amorphous Ga-Zn oxide (Ga:Zn = 5:1), O atom (bonded to 2 Ga and 1 Zn; to 3 Ga without the defect; 2.69 Å from the defect) at interstitial H (charge -1; as H on metal; nearest metals Ga at 1.6 Å, Ga at 2.7 Å, Ga at 3.2 Å, Ga at 3.2 Å and Zn at 3.4 Å); LAK on r²SCAN geometries (remark: such values missed their lab check; a learned potential made the glass; usually not the lowest form at this charge; includes a lasting rearrangement of the glass); ¹⁷O quadrupolar coupling constant C_Q: 4.04 MHz
amorphous indium gallium oxide with an atomic In:Ga ratio of 1:2, O atom (bonded to 3 Ga at 1.85 to 1.93 Å), defect-free, quenched sample 5; r²SCAN with semicore states (remark: such values missed their lab check; a learned potential made the glass); ¹⁷O quadrupolar coupling constant C_Q: 4.21 MHz
non-crystalline In–Ga–Zn oxide with [In]:[Ga]:[Zn] = 1:3:6, O atom (bonded to 1 In, 1 Ga and 2 Zn at 1.88 to 2.14 Å), defect-free, quenched sample 5; LAK on r²SCAN geometries (remark: such values missed their lab check; a learned potential made the glass); ¹⁷O quadrupolar coupling constant C_Q: -3.06 MHz
amorphous In-Ga-Zn oxide (In:Ga:Zn = 2:1:3), O atom (bonded to 1 In, 1 Ga and 1 Zn; 2.13 Å from the defect) at interstitial H (charge +1; as a hydroxyl; nearest metals Zn at 2.4 Å, In at 2.7 Å, In at 2.7 Å, Zn at 2.9 Å and Zn at 3.0 Å); LAK on r²SCAN geometries (remark: such values missed their lab check; a learned potential made the glass); ¹⁷O quadrupolar coupling constant C_Q: 3.88 MHz
amorphous In-Ga-Zn oxide (In:Ga:Zn = 2:1:2), O atom (bonded to 1 In and 2 Zn at 1.93 to 2.10 Å), defect-free, quenched sample 7; r²SCAN with semicore states (remark: such values missed their lab check; a learned potential made the glass); ¹⁷O quadrupolar coupling constant C_Q: -1.53 MHz
amorphous gallium zinc oxide with an atomic Ga:Zn ratio of 1:5, O atom (bonded to 4 Zn; 3.81 Å from the defect) at interstitial H (charge -1; as a hydroxyl; nearest metals Ga at 2.4 Å, Zn at 2.4 Å, Zn at 2.8 Å, Zn at 3.0 Å and Zn at 3.1 Å); LAK on r²SCAN geometries (remark: such values missed their lab check; a learned potential made the glass; metals trap two of the electrons, and in HSE06 such forms are almost never as stable as charge +1; includes a lasting rearrangement of the glass; the sign means little, as η is near 1); ¹⁷O quadrupolar coupling constant C_Q: 2.46 MHz
non-crystalline In–Ga–Zn oxide with [In]:[Ga]:[Zn] = 3:1:1, O atom (bonded to 2 In and 1 Ga; to 3 In and 1 Ga without the defect; 3.47 Å from the defect) at an O vacancy holding one H (charge +1; as H on metal; the missing O was bonded to 2 In and 2 Zn; nearest metals Zn at 1.5 Å, In at 2.2 Å, In at 2.3 Å, Zn at 2.3 Å and Zn at 3.4 Å); LAK on r²SCAN geometries (remark: such values missed their lab check; a learned potential made the glass); ¹⁷O quadrupolar coupling constant C_Q: 4.15 MHz
In2O3 in the amorphous phase, O atom (bonded to 4 In; 1.82 Å from the defect) at an O vacancy holding two H (charge +2; as one H on metal and a hydroxyl; the missing O was bonded to 3 In; nearest metals In at 2.2 Å, In at 2.3 Å, In at 2.4 Å, In at 3.2 Å and In at 3.2 Å); r2SCAN (remark: such values missed their lab check; a learned potential made the glass); ¹⁷O quadrupolar coupling constant C_Q: -3.03 MHz; electric field gradient asymmetry parameter: 0.41
amorphous gallium zinc oxide with an atomic Ga:Zn ratio of 1:1, O atom (bonded to 1 Ga and 2 Zn; 3.57 Å from the defect) at an O vacancy holding one H (charge +1; as H on metal; the missing O was bonded to 2 Ga and 1 Zn; nearest metals Ga at 1.5 Å, Ga at 2.1 Å, Zn at 2.3 Å, Ga at 3.3 Å and Ga at 3.4 Å); HSE06 on r²SCAN geometries (remark: such values missed their lab check; a learned potential made the glass); ¹⁷O quadrupolar coupling constant C_Q: 5.38 MHz
amorphous indium gallium oxide with an atomic In:Ga ratio of 2:1, O atom (bonded to 3 In and 1 Ga; 3.58 Å from the defect) at an O vacancy (charge +2; the missing O was bonded to 1 In and 2 Ga; nearest metals Ga at 2.1 Å, Ga at 2.2 Å, In at 2.3 Å, Ga at 3.2 Å and In at 3.5 Å); r2SCAN (remark: such values missed their lab check; a learned potential made the glass); ¹⁷O quadrupolar coupling constant C_Q: -3.42 MHz; electric field gradient asymmetry parameter: 0.68
non-crystalline In–Ga–Zn oxide with [In]:[Ga]:[Zn] = 3:2:1, O atom (bonded to 2 In and 1 Ga; 3.27 Å from the defect) at an O vacancy holding one H (charge +1; as H on metal; the missing O was bonded to 2 In and 2 Ga; nearest metals Ga at 1.8 Å, Ga at 2.1 Å, In at 2.5 Å, In at 2.6 Å and In at 3.6 Å); r2SCAN (remark: such values missed their lab check; a learned potential made the glass); ¹⁷O quadrupolar coupling constant C_Q: -3.83 MHz; electric field gradient asymmetry parameter: 0.68
amorphous In-Ga-Zn oxide (In:Ga:Zn = 2:3:1), O atom (bonded to 1 In and 2 Ga; 2.82 Å from the defect) at interstitial H (charge -1; as H on metal; nearest metals Ga at 1.6 Å, In at 1.9 Å, Ga at 2.9 Å, In at 3.3 Å and Ga at 3.4 Å); r2SCAN (remark: such values missed their lab check; a learned potential made the glass; usually not the lowest form at this charge; includes a lasting rearrangement of the glass); ¹⁷O quadrupolar coupling constant C_Q: 4.50 MHz; electric field gradient asymmetry parameter: 0.78
amorphous In-Ga oxide (In:Ga = 1:1), O atom (bonded to 3 Ga; 3.24 Å from the defect) at an O vacancy with one H 3.2 Å away (charge -1; as H on metal; the missing O was bonded to 3 In and 1 Ga; the metals nearest to the vacant site are Ga at 1.7 Å, In at 1.8 Å, In at 2.5 Å, Ga at 3.6 Å and Ga at 3.7 Å); r2SCAN (remark: such values missed their lab check; a learned potential made the glass; metals trap two of the electrons, and in HSE06 such forms are almost never as stable as charge +1); ¹⁷O quadrupolar coupling constant C_Q: 5.00 MHz; electric field gradient asymmetry parameter: 0.49
amorphous In-Ga-Zn oxide (In:Ga:Zn = 1:2:1), O atom (bonded to 1 In, 1 Ga and 1 Zn; 1.65 Å from the defect) at interstitial H (charge +1; as a hydroxyl; nearest metals Ga at 2.4 Å, Ga at 2.4 Å, Zn at 2.6 Å, Zn at 2.7 Å and In at 2.8 Å); LAK on r²SCAN geometries (remark: such values missed their lab check; a learned potential made the glass); ¹⁷O quadrupolar coupling constant C_Q: 3.34 MHz
non-crystalline In–Ga–Zn oxide with [In]:[Ga]:[Zn] = 1:4:1, O atom (bonded to 1 In and 2 Ga at 1.84 to 2.08 Å) (the higher in coupling of 2 such), defect-free, quenched sample 6; LAK on r²SCAN geometries (remark: such values missed their lab check; a learned potential made the glass); ¹⁷O quadrupolar coupling constant C_Q: 6.10 MHz
amorphous indium zinc oxide with an atomic In:Zn ratio of 2:1, O atom (bonded to 2 In and 2 Zn; 2.61 Å from the defect) at an O vacancy (charge +2; the missing O was bonded to 4 In; nearest metals In at 2.1 Å, In at 2.3 Å, In at 2.5 Å, In at 2.6 Å and In at 3.3 Å); LAK on r²SCAN geometries (remark: such values missed their lab check; a learned potential made the glass); ¹⁷O quadrupolar coupling constant C_Q: 3.50 MHz
amorphous indium zinc oxide with an atomic In:Zn ratio of 1:1, O atom (bonded to 2 In and 1 Zn; 1.64 Å from the defect) at an O vacancy holding two H (charge +2; as one H on metal and a hydroxyl; the missing O was bonded to 3 In; nearest metals In at 1.9 Å, In at 2.3 Å, In at 2.7 Å, Zn at 3.3 Å and Zn at 3.4 Å); r2SCAN (remark: such values missed their lab check; a learned potential made the glass; includes a lasting rearrangement of the glass); ¹⁷O quadrupolar coupling constant C_Q: 2.52 MHz; electric field gradient asymmetry parameter: 0.24
amorphous In-Ga oxide (In:Ga = 3:1), O atom (bonded to 3 In and 1 Ga at 2.02 to 2.37 Å), defect-free, quenched sample 6; r²SCAN with semicore states (remark: such values missed their lab check; a learned potential made the glass); ¹⁷O quadrupolar coupling constant C_Q: 2.46 MHz
amorphous In-Ga-Zn oxide (In:Ga:Zn = 1:3:2), O atom (bonded to 1 In, 1 Ga and 1 Zn; 3.51 Å from the defect) at an O vacancy (charge +2; the missing O was bonded to 1 In, 1 Ga and 2 Zn; nearest metals Ga at 2.0 Å, Zn at 2.1 Å, Zn at 2.5 Å, In at 2.7 Å and Ga at 3.5 Å); r2SCAN (remark: such values missed their lab check; a learned potential made the glass; includes a lasting rearrangement of the glass); ¹⁷O quadrupolar coupling constant C_Q: 4.07 MHz; electric field gradient asymmetry parameter: 0.74
amorphous gallium zinc oxide with an atomic Ga:Zn ratio of 2:1, O atom (bonded to 2 Ga and 1 Zn; 2.64 Å from the defect) at an O vacancy (charge +2; the missing O was bonded to 2 Ga and 1 Zn; nearest metals Zn at 2.4 Å, Ga at 2.5 Å, Ga at 2.8 Å, Ga at 2.9 Å and Zn at 3.3 Å); HSE06 on r²SCAN geometries (remark: such values missed their lab check; a learned potential made the glass; the sign means little, as η is near 1); ¹⁷O quadrupolar coupling constant C_Q: 5.01 MHz
amorphous indium zinc oxide with an atomic In:Zn ratio of 1:5, O atom (bonded to 4 Zn; 3.99 Å from the defect) at interstitial H (charge -1; as a hydroxyl; nearest metals Zn at 2.4 Å, Zn at 2.6 Å, Zn at 2.7 Å, Zn at 2.9 Å and Zn at 3.0 Å); LAK on r²SCAN geometries (remark: such values missed their lab check; a learned potential made the glass; it may ionize in a larger cell; metals trap two of the electrons, and in HSE06 such forms are almost never as stable as charge +1); ¹⁷O quadrupolar coupling constant C_Q: -1.76 MHz
amorphous gallium zinc oxide with an atomic Ga:Zn ratio of 1:2, O atom (bonded to 2 Ga and 1 Zn; 2.77 Å from the defect) at an O vacancy (charge 0; the missing O was bonded to 1 Ga and 3 Zn; nearest metals Zn at 1.4 Å, Ga at 1.7 Å, Zn at 2.5 Å, Zn at 2.7 Å and Zn at 2.8 Å); LAK on r²SCAN geometries (remark: such values missed their lab check; a learned potential made the glass); ¹⁷O quadrupolar coupling constant C_Q: 3.73 MHz
non-crystalline In–Ga–Zn oxide with [In]:[Ga]:[Zn] = 4:2:3, O atom (bonded to 1 In, 1 Ga and 1 Zn; 3.29 Å from the defect) at an O vacancy (charge 0; the missing O was bonded to 2 In and 1 Zn; nearest metals In at 1.8 Å, Zn at 2.0 Å, In at 2.1 Å, In at 3.5 Å and Ga at 3.5 Å); HSE06 on r²SCAN geometries (remark: such values missed their lab check; a learned potential made the glass; the sign means little, as η is near 1); ¹⁷O quadrupolar coupling constant C_Q: 4.43 MHz
amorphous In-Ga-Zn oxide (In:Ga:Zn = 1:1:2), O atom (bonded to 1 Ga and 2 Zn; 1.60 Å from the defect) at interstitial H (charge +1; as a hydroxyl; nearest metals Ga at 2.5 Å, In at 2.7 Å, Zn at 2.7 Å, Zn at 2.7 Å and Zn at 2.9 Å); LAK on r²SCAN geometries (remark: such values missed their lab check; a learned potential made the glass); ¹⁷O quadrupolar coupling constant C_Q: -2.56 MHz